HfZrO4 [Pc], F on O's site next to Ga on Hf's site, polar orthorhombic phase, Hf and Zr in alternate (001) planes, charge +1, spin 1/2, on the O site with 2 Hf and 1 Zr at a mean 2.11 Å, about C1 symmetry, nucleus: Zr with 7 O at 2.02 to 2.37 Å, 2.37 Å from the atom with the most spin / r²SCAN on HSE06 geometries (remark: a lower, rearranged state exists) / quadrupole interaction constant eQV_zz/h for zirconium-91 -42.8 MHz / ∫(ρ↑ − ρ↓) dV over the atom's Voronoi cell -0.010 electrons
monoclinic zirconium(IV) oxide, hydrogen in an interstitial position adjacent to a niobium dopant on a zirconium site, charge -1, spin 1/2, about C1 symmetry, nucleus: Zr with 7 O at 2.07 to 2.27 Å, 3.53 Å from the atom with the most spin / r²SCAN on HSE06 geometries (remark: not checked against measurements) / quadrupole interaction constant eQV_zz/h for zirconium-91 -19.0 MHz